Simulation summary

* KMgH3 (R-3): HSE06 hybrid DFT calculated band gap 4.4 eV
* CaFeO(AsO$_4$) (C2/c): r2SCAN+U calculated band gap 2.4 eV
* MgTiSCl$_3$ (Pc): r2SCAN+U+rVV10 energy of formation -1.9 eV per atom
* GdPt$_6$Tl (Fm$\bar{3}$m): r2SCAN meta-GGA largest atomic moment 7.00 μB, magnetisation 0.60 T, size of the spin polarisation at Fermi level 2 %, lead of parallel spins over the best other order 5 meV per magnetic atom
* Ag$_3$MnF$_6$ (C2/m): r2SCAN+U density 5.12 g/cm³, energy above competing phases 89 meV/atom
* K$_2$Pd$_3$O$_4$ (Fddd): HSE06 hybrid DFT calculated least direct gap 2.99 eV
* SrGd$_2$Se$_4$ (Fd$\bar{3}$m): r2SCAN meta-GGA density 5.16 g/cm³, energy above competing phases 80 meV/atom, cohesive energy 5.00 eV/atom
* FeTi2O5 (P1): r2SCAN+U energy of formation -2.8 eV per atom